At the rev-vdW-DF2 level, CCCHCHCCC* → CCHCHCC* + C2* on Ru(0001) (remark: this method missed its lab check; the barrier may be too low, as DFT didn't follow the whole path) shows an activation energy (Ea) relative to the adsorbed reactant state of 1.16 eV.